tetragonal Sc2AlN3 [No. 139] was studied in PBE, where its cell parameter a equals 3.125 angstrom, its c-axis length equals 13.06 angstrom, its crystallographic density Dx equals 4.137 g cm⁻³, its mean nearest-neighbour distance equals 2.101 angstrom and its shortest nearest-neighbor distance equals 2.080 angstrom.
A neutral Nd vacancy in a sheet of NdLaTe6 (32-atom cell, from the pure elements) was studied in r2SCAN (remark: doubtful: it includes the strain energy of another functional's geometry), where its E_form equals 7.4 eV.
Within rVV10, Ge replacing P in trigonal TiPBr [No. 156] (1 of 9 replaced) is found to have a computed widest band gap in the vicinity of the Fermi level of 0.613 eV and a computed electronic gap between occupied and empty levels of 0.000 eV.
A neutral Ti vacancy in Nb2Ti2CN3 [Cmmm] (32-atom cell, from the pure elements) was studied in SevenNet-0 (machine-learned potential), where its E_form equals 3.3 eV.
The (100) face of tetragonal YCuCoP2 [No. 119] (3.9 Å thick) was studied in PBE, where its γ_surf equals 1.1 J m⁻².
Within PW91, In6Al [C2/m] is found to have a mean density of states in a window of roughly ±0.2 eV centred on EF of 0.455 states/eV per atom.
Within LDA, the (110) face of tetragonal Co2GaAl [No. 123] (4.0 Å thick) is found to have an E_vac − EF of 4.9 eV.
Neutral antisite In on the As sublattice in rhombohedral In2Ga2P3As [No. 160] (32-atom supercell) was studied in WC (remark: doubtful), where its total magnetization of the cell equals 0.000 μ_B.
Within r2SCAN, the (001) surface of cotunnite-type SrH2 [Pnma] (7.2 Å film) is found to have an ionization potential of 4.7 eV.
In experiments on bulk Si (diamond structure, Fd-3m), the band gap is 1.12 eV. Within PBEsol, the (111) face of diamond cubic silicon (H-terminated 12.6 Å slab) is found to have a computed electronic band gap of 0.9 eV.
The (100) face of tetragonal Cs2TiBrICl4 [No. 107] (3.7 Å thick) was studied in PBE (remark: doubtful: it includes the strain energy of another functional's geometry), where its γ_surf equals 0.1 J m⁻².
Within PBEsol, Ag replacing Re in hexagonal Re2C [No. 194] (1 of 16 replaced) is found to have a cell parameter a of 2.845 angstrom, a c-axis length of 9.880 angstrom, a mean distance between the dopant and its 3 nearest neighbours of 2.292 angstrom and a ΔV/V (per-atom volumes) of 0.912 %.